crystal, space group, method, remark, energy of mixing from Ti4Ru and Hf4Ru in the I4/m structure [meV/atom]
Hf5Ti3Ru2, P1, WC, doubtful: it includes the strain energy of another functional's geometry, 30.92